Calculated properties

Within r2SCAN, La2IrGa8 (P4/mmm) is found to have an electric field gradient (EFG) Vzz at lanthanum nuclei of -0.25 ×10²¹ V/m², a magnitude of e²qQ/h at the La site of 1.24 MHz, a highest nuclear quadrupole resonance frequency of lanthanum of 0.265 MHz, an electric field gradient (EFG) Vzz at iridium nuclei of -2.94 ×10²¹ V/m² and a η of the EFG at Ir of 0.00.

CoAuSe2 (P2_1/m) was studied in r2SCAN, where its electric field gradient (EFG) Vzz at gold nuclei equals -39.8 ×10²¹ V/m² and its η of the EFG at Au equals 0.02.

HgBrF5 (C2/c) was studied in r²SCAN+rVV10, where its electric field gradient (EFG) Vzz at mercury nuclei equals -29.9 ×10²¹ V/m², its η of the EFG at Hg equals 0.24, its magnitude of e²qQ/h at the Hg site equals 280 MHz and its highest nuclear quadrupole resonance frequency of mercury equals 141 MHz.

Sc8CoPt2 (C2/m) was studied in r2SCAN, where its electric field gradient (EFG) Vzz at platinum nuclei equals -19.5 ×10²¹ V/m² and its η of the EFG at Pt equals 0.42.

V4CuAuC2 (P-6m2) was studied in r2SCAN, where its electric field gradient (EFG) Vzz at gold nuclei equals -18.7 ×10²¹ V/m² and its η of the EFG at Au equals 0.00.

K2HgGeBr6 (R3) was studied in r²SCAN+rVV10, where its electric field gradient (EFG) Vzz at mercury nuclei equals 2.76 ×10²¹ V/m², its η of the EFG at Hg equals 0.00, its magnitude of e²qQ/h at the Hg site equals 25.8 MHz and its highest nuclear quadrupole resonance frequency of mercury equals 12.9 MHz.

MnFe2Ir (P4/mmm) was studied in r2SCAN, where its electric field gradient (EFG) Vzz at iridium nuclei equals -14.1 ×10²¹ V/m², its η of the EFG at Ir equals 0.00, its magnitude of e²qQ/h at the Ir site equals 279 MHz and its highest nuclear quadrupole resonance frequency of iridium equals 139 MHz.

La3PtGa10 (Pmmm) was studied in r2SCAN, where its electric field gradient (EFG) Vzz at platinum nuclei equals -3.42 ×10²¹ V/m² and its η of the EFG at Pt equals 0.36.

Within r2SCAN, MgIrGa3 (P2_1/m) is found to have an electric field gradient (EFG) Vzz at iridium nuclei of 22.5 ×10²¹ V/m² and a η of the EFG at Ir of 0.50.

Within r2SCAN, NaOs2F11 (I4/mcm) is found to have an electric field gradient (EFG) Vzz at osmium nuclei of 27.0 ×10²¹ V/m² and a η of the EFG at Os of 0.01.

Within r²SCAN+U, NiAuO2 (P63/mmc) is found to have an electric field gradient (EFG) Vzz at gold nuclei of -27.3 ×10²¹ V/m² and a η of the EFG at Au of 0.00.

Within r2SCAN, La3CuAu2 (Cmmm) is found to have an electric field gradient (EFG) Vzz at gold nuclei of 2.46 ×10²¹ V/m² and a η of the EFG at Au of 0.33.

MoIr3 (P63/mmc) was studied in r2SCAN, where its electric field gradient (EFG) Vzz at iridium nuclei equals -3.81 ×10²¹ V/m² and its η of the EFG at Ir equals 0.36.

Within r2SCAN, La3Ir2O (C2/c) is found to have an electric field gradient (EFG) Vzz at iridium nuclei of -33.2 ×10²¹ V/m², a η of the EFG at Ir of 0.26, a magnitude of e²qQ/h at the Ir site of 655 MHz and a highest nuclear quadrupole resonance frequency of iridium of 331 MHz.

Within r2SCAN, AcOsSi2 (P2_1/m) is found to have an electric field gradient (EFG) Vzz at osmium nuclei of -11.1 ×10²¹ V/m², a η of the EFG at Os of 0.34, a magnitude of e²qQ/h at the Os site of 232 MHz and a highest nuclear quadrupole resonance frequency of osmium of 118 MHz.

Within r2SCAN, Ba3ScIrO6 (R-3c) is found to have an electric field gradient (EFG) Vzz at iridium nuclei of 3.35 ×10²¹ V/m², a η of the EFG at Ir of 0.00, a magnitude of e²qQ/h at the Ir site of 66.1 MHz and a highest nuclear quadrupole resonance frequency of iridium of 33.1 MHz.

Within r2SCAN, BaPt2In2 (P4/nmm) is found to have an electric field gradient (EFG) Vzz at barium nuclei of -0.10 ×10²¹ V/m², a magnitude of e²qQ/h at the Ba site of 0.560 MHz and a highest nuclear quadrupole resonance frequency of barium of 0.280 MHz.

Within r²SCAN+rVV10, KAuCl2 (R-3m) is found to have an electric field gradient (EFG) Vzz at gold nuclei of -38.4 ×10²¹ V/m² and a η of the EFG at Au of 0.00.

Within r2SCAN, Ba8RhPd2In (P2/m) is found to have an electric field gradient (EFG) Vzz at indium nuclei of 7.30 ×10²¹ V/m², a η of the EFG at In of 0.97, a magnitude of e²qQ/h at the In site of 136 MHz and a highest nuclear quadrupole resonance frequency of indium of 20.9 MHz.

Within r2SCAN, Sr5PtAg2 (C2/c) is found to have an electric field gradient (EFG) Vzz at platinum nuclei of 4.77 ×10²¹ V/m² and a η of the EFG at Pt of 0.87.

V2IrPd5 (Amm2) was studied in r2SCAN, where its electric field gradient (EFG) Vzz at iridium nuclei equals 7.96 ×10²¹ V/m², its η of the EFG at Ir equals 0.30, its magnitude of e²qQ/h at the Ir site equals 157 MHz and its highest nuclear quadrupole resonance frequency of iridium equals 79.7 MHz.

YbOs2Si2 (I4/mmm) was studied in r2SCAN, where its electric field gradient (EFG) Vzz at osmium nuclei equals 22.7 ×10²¹ V/m², its η of the EFG at Os equals 0.02, its magnitude of e²qQ/h at the Os site equals 472 MHz and its highest nuclear quadrupole resonance frequency of osmium equals 236 MHz.

Within r2SCAN, Ta2RuAu (I4/mmm) is found to have an electric field gradient (EFG) Vzz at gold nuclei of -2.00 ×10²¹ V/m², a η of the EFG at Au of 0.00, a magnitude of e²qQ/h at the Au site of 26.5 MHz and a highest nuclear quadrupole resonance frequency of gold of 13.2 MHz.

Rh6IrCu (P4/mmm) was studied in r2SCAN, where its electric field gradient (EFG) Vzz at iridium nuclei equals -1.26 ×10²¹ V/m², its η of the EFG at Ir equals 0.00, its magnitude of e²qQ/h at the Ir site equals 24.9 MHz and its highest nuclear quadrupole resonance frequency of iridium equals 12.4 MHz.